DFT results

WC run on Sr8ZnAg (Cmmm) finished: DOS near E_F (about ±0.4 eV) = 0.904 states/eV per atom, highest phonon frequency at q = 0 for the cell used in the calculation = 129.0 cm⁻¹, energy relative to the composition-weighted average of Sr4Zn and Sr4Ag in their I4/mmm forms = 2.023 meV/atom
optB88-vdW run on 1T-niobium disulfide (P-3m1), Si replacing S, substitution level 1/18 finished: DOS near E_F (about ±0.4 eV) = 0.518 states/eV per atom
r2SCAN+SOC run on AuCu3 (Pmmm), Li replacing Au, substitution level 1/8 finished: DOS near E_F (about ±0.4 eV) = 0.282 states/eV per atom
SG4 run on Sc3RuAg2 (P4/mmm) finished: DOS near E_F (about ±0.4 eV) = 0.727 states/eV per atom
r²SCAN run on W3Ru3Pt2 (Pmmm), neutral Pt vacancy, 32-atom cell finished: DOS near E_F (about ±0.4 eV) = 0.650 states/eV per atom
vdW-DF2 run on Cr4Al5 (I4/mmm) finished: DOS near E_F (about ±0.4 eV) = 1.083 states/eV per atom, electron spin polarization in an energy window around E_F = 0.55 %, max. atomic spin moment m_s = 0.659 μ_B
HSE run on β-Ti3Au (Pm-3n), Pd substituting for Au, 1 in 16 finished: DOS near E_F (about ±0.4 eV) = 0.654 states/eV per atom
LDA run on V5Mo (P-3m1), neutral vanadium on the Mo site, 36-atom supercell finished: DOS near E_F (about ±0.4 eV) = 1.458 states/eV per atom
r²SCAN run on Mg5CuZn4 (P4/mmm), neutral Zn vacancy (8-fold site), 40-atom cell finished: DOS near E_F (about ±0.4 eV) = 0.287 states/eV per atom
r²SCAN run on Ta2MoMnRu2 (I4mm) finished: DOS near E_F (about ±0.4 eV) = 0.734 states/eV per atom
GGA-PBEsol run on Cd2OTe (I-42d) finished: DOS near E_F (about ±0.4 eV) = 0.214 states/eV per atom
LDA run on Mg5ZnGa6 (Immm) finished: DOS near E_F (about ±0.4 eV) = 0.339 states/eV per atom
MS-B86bl run on Ti3AuC (Pm-3m) finished: DOS near E_F (about ±0.4 eV) = 0.586 states/eV per atom
N12 run on Mg2LaPt (Cmcm) finished: DOS near E_F (about ±0.4 eV) = 0.583 states/eV per atom
HISS run on Sc4Ru3Pd (P4/mmm), Cu replacing Pd, substitution level 1/4 finished: DOS near E_F (about ±0.4 eV) = 0.377 states/eV per atom
HISS run on La8Ge3Se5 (R-3m) finished: DOS near E_F (about ±0.4 eV) = 0.224 states/eV per atom